Simulation summary

With r²SCAN, we obtain for Sc<sub>2</sub>RuGaC [P4/mmm] a states at the Fermi level per eV per atom of its element (Sc 3d) of 0.48, a states at the Fermi level per eV per atom of its element (Ru 4d) of 0.77, a states at the Fermi level per eV per atom of its element (Ga 4s) of 0.065, a states at the Fermi level per eV per atom of its element (Ga 4p) of 0.32 and a states at the Fermi level per eV per atom of its element (C 2p) of 0.16.
With r²SCAN, we obtain for Au<sub>6</sub>Sn<sub>2</sub>Ge [C2/m] a states at the Fermi level per eV per atom of its element (Au 5d) of 0.10, a states at the Fermi level per eV per atom of its element (Sn 5s) of 0.10, a states at the Fermi level per eV per atom of its element (Sn 5p) of 0.40, a states at the Fermi level per eV per atom of its element (Ge 4s) of 0.084 and a states at the Fermi level per eV per atom of its element (Ge 4p) of 0.50.
Calculations on TiTa<sub>2</sub>Nb<sub>3</sub> [C2/m] with r²SCAN yield a states at the Fermi level per eV per atom of its element (Ti 3d) of 1.72, a states at the Fermi level per eV per atom of its element (Ta 5d) of 1.22 and a states at the Fermi level per eV per atom of its element (Nb 4d) of 1.16.
Calculations on CaScAgAu [P4mm] with r²SCAN yield a states at the Fermi level per eV per atom of its element (Ca 3d) of 0.58, a states at the Fermi level per eV per atom of its element (Sc 3d) of 1.00, a states at the Fermi level per eV per atom of its element (Ag 4d) of 0.049 and a states at the Fermi level per eV per atom of its element (Au 5d) of 0.076.
Calculations on TiMo<sub>2</sub>Cr [F-43m] with r²SCAN yield a states at the Fermi level per eV per atom of its element (Ti 3d) of 0.78, a states at the Fermi level per eV per atom of its element (Mo 4d) of 0.47 and a states at the Fermi level per eV per atom of its element (Cr 3d) of 0.97.
Calculations on V2WMo [P4/mmm] with r²SCAN yield a states at the Fermi level per eV per atom of its element (V 3d) of 0.67, a states at the Fermi level per eV per atom of its element (W 5d) of 0.50 and a states at the Fermi level per eV per atom of its element (Mo 4d) of 0.52.
With r²SCAN, we obtain for Y2Ir3AuSi4 [P-4m2] a states at the Fermi level per eV per atom of its element (Y 4d) of 0.60, a states at the Fermi level per eV per atom of its element (Ir 5d) of 0.53, a states at the Fermi level per eV per atom of its element (Au 5d) of 0.24 and a states at the Fermi level per eV per atom of its element (Si 3p) of 0.31.
Calculations on Er<sub>2</sub>Fe<sub>12</sub>P<sub>7</sub> [Pm] with r²SCAN yield a states at the Fermi level per eV per atom of its element (Er 5d) of 0.27, a states at the Fermi level per eV per atom of its element (Fe 3d) of 0.66 and a states at the Fermi level per eV per atom of its element (P 3p) of 0.12.